TiSi3O8 (P3m1); r2SCAN meta-GGA; calculated density 1.935 g/cc; average nearest-neighbor distance 1.623 Å; unit-cell edge length a 5.364 Å; lattice parameter c 8.956 Å; mean distance d_avg of the 4 nearest atoms from the Ti site 1.782 Å
tetragonal HgInGaTe4 (I-4, tetragonal), (001)-plane biaxial strain: +2.25%; DFT (PBE); strain perpendicular to the (001) plane -2.452 %
1H-CaAlSi (P-6m2, hexagonal), (0001)-plane biaxial strain: +1.5%; DFT (PBE) (remark: without LO-TO splitting); maximum zone-center phonon frequency (no LO-TO splitting) 417 cm⁻¹
trigonal Ge5Sn7 (P3m1, trigonal); PET-OMAD-S (machine-learned potential); frequency of the lowest Γ-point optical mode (negative values denote imaginary frequencies) 20.48 cm⁻¹